Simulation summary

With DFT-r2SCAN, we obtain for CuLa2S4 in #11 a wavelength (dip in reflectance) of 640 nm and a reflectance (dip in reflectance) of 22 %.
With DFT-r2SCAN, we obtain for In7Pd2Y in #139 an electrons per atom (filled shells, Y 4d) of 2.4, a band centre from the Fermi level (filled shells, Y 4d) of -2.32 eV, an electrons per atom (filled shells, Pd 4d) of 9.3, a band centre from the Fermi level (filled shells, Pd 4d) of -3.52 eV, an electrons per atom (filled shells, In 5s) of 1.1 and a band centre from the Fermi level (filled shells, In 5s) of -5.74 eV.
With DFT-r2SCAN, we obtain for WMg3O6 in #205 an electrons per atom (filled shells, W 5d) of 3.0, a band centre from the valence band top (filled shells, W 5d) of -4.09 eV, an electrons per atom (filled shells, O 2p) of 5.2 and a band centre from the valence band top (filled shells, O 2p) of -1.94 eV.
With DFT-r2SCAN, we obtain for ordered BaIn3.5Ga0.5 in #115 a reflectance (450 nm) of 65 %, a reflectance (550 nm) of 59 %, a reflectance (633 nm) of 58 % and a reflectance (650 nm) of 58 %.